formula & symmetry & system & functional & remark & result \\
\hline
Ti$_6$O & P$\bar{3}$1m & geometry optimized at the r²SCAN level & LAK + Boltzmann transport with a constant mean free path & the same calculation in r2SCAN missed its lab check; the mean Hall coefficient's sign depends on the scattering that is assumed; so anisotropic that a polycrystal's value can lie far from the mean & normal Hall coefficient at 295 K (low field along a, negative for n-type conduction) -1.17 ×10⁻¹⁰ m³/C; normal Hall coefficient at 295 K in a weak magnetic field parallel to c (negative for n-type conduction) 2.45 ×10⁻¹⁰ m³/C; direction-averaged ordinary low-field Hall coefficient R$_H$ at 295 K (negative for electrons) 0.036 ×10⁻¹⁰ m³/C \\
elementary step SiCl₂CH₃* + * → SiClCH₃* + Cl* on Mo₃Si(110) with Si termination & - & - & optB88-vdW//rev-vdW-DF2 & not checked against measurements & reaction energy with each species adsorbed separately 0.07 eV \\
wurtzite AlN doped with Y (16.7% of all cation sites), with the dopants filling adjacent c-planes in sequence & - & no applied stress or strain, modeled with an Al$_{40}$Y$_8$N$_{48}$ cell & DFT-r2SCAN & - & static dielectric constant perpendicular to c at fixed strain 9.63; low-frequency dielectric constant for E ∥ c, clamped cell 10.14 \\
superlattice of alternating rutile TiO$_2$ and GeO$_2$ layers in the (110) orientation & - & 2 and 2 cation planes in turn, stress-free, space group Pmma, the ideal rutile cell's axes a ≤ b & DFT-PBEsol & the same calculation in PBEsol on the r2SCAN+rVV10 structure missed its lab check & optical dielectric constant along the a axis 5.71; ε$_∞$ along b 5.71; c-axis electronic dielectric constant 6.81 \\
IrAl & Pm$\bar{3}$m & free-standing [111] NW (diameter 0.96 nm), 28 atoms/cell, cell formula Al$_{14}$Ir$_{14}$ & PBEsol + non-self-consistent spin-orbit coupling on rescaled r2SCAN geometries & functionals differ widely on its moments & Fermi-level DOS per atom 0.603 states/(eV atom) \\
bare Mo(110) & - & C atom (in C2H5; bonded to 2 H and C, and to 3 Mo of the surface) of reacted EtI (split into C2H5 (on Mo) and I (on Mo)), coverage 0.89 per nm² & RPBE ΔSCF on r2SCAN+rVV10 geometries & not checked against measurements; other products may be lower & core-level C 1s binding-energy shift (relative to C bonded to 2 H, C and I in gaseous EtI, after adding the adsorbate-free surface's work function) -2.35 eV \\
amorphous form of In$_2$O$_3$ & - & In atom (bonded to 5 O; 3.03 Å from the defect) at interstitial H (charge +1; as a hydroxyl; nearest metals In at 2.5 Å, In at 2.6 Å, In at 2.7 Å, In at 2.8 Å and In at 3.0 Å) & DFT-r2SCAN & such values missed their lab check, which had only other elements; a learned potential made the glass & ¹¹⁵In quadrupole coupling C_Q (eQV_zz/h) -231 MHz; asymmetry η$_Q$ of the quadrupole coupling tensor 0.67 \\
Pt(MeCp)Me3 adsorbed on hydroxylated anatase TiO2(001), with 4.7 terminal OH per nm² & - & coverage 0.78 per nm², intact & r2SCAN+rVV10 & the real surface's reconstruction is left out & minimum non-bonding separation of adsorbate Pt from surface H 2.56 angstrom; maximum change in Pt–C bond length upon adsorption -0.024 angstrom \\